* orthorhombic Mg₂Cu₂GaAl(010) slab [Cmcm, #63]: DFT-r2SCAN (remark: on (010), nearest to Cu) E_a(H₂(g) dissociative adsorption, r2SCAN) 0.66 eV, r2SCAN saddle-point energy for H₂ dissociation 0.66 eV, energy of dissociatively adsorbed H₂ with adjacent fragments, using the r²SCAN functional -0.22 eV
* trigonal ThAlSi₂(0001) slab [P3̄m1, #164]: DFT-r2SCAN E_a(H₂(g) dissociative adsorption, r2SCAN) 0.92 eV, r2SCAN saddle-point energy for H₂ dissociation 0.92 eV, energy of dissociatively adsorbed H₂ with adjacent fragments, using the r²SCAN functional -0.48 eV
* Pd5CdSe [P4/mmm], (001) surface: DFT-r2SCAN E_a(H₂(g) dissociative adsorption, r2SCAN) 0.01 eV, r2SCAN saddle-point energy for H₂ dissociation 0.01 eV, energy of dissociatively adsorbed H₂ with adjacent fragments, using the r²SCAN functional -0.62 eV
* Pd2CuAg5 [P4/mmm], (001) surface: DFT-r2SCAN (remark: on the second side of (001), nearest to Ag) E_a(H₂(g) dissociative adsorption, r2SCAN) 1.05 eV, energy of dissociatively adsorbed H₂ with adjacent fragments, using the r²SCAN functional 0.51 eV, r2SCAN saddle-point energy for H₂ dissociation 1.05 eV